First-principles data

| Formula | Case | Theory | Remark | Signed vertical distance of F above the clean slab's top atoms [Å] | Minimum F–Cu interatomic distance [Å] | Bader charge on F [e] |
|---|---|---|---|---|---|---|
| TS geometry for migration of atomic fluorine into Cu(100) | 1.7 F atoms/nm², between its most stable site on the surface and that 2.15 to 4.3 Å deep | rev-vdW-DF2 | the saddle leads to a state with a displaced host atom | -2.69 | 1.98 | -0.76 |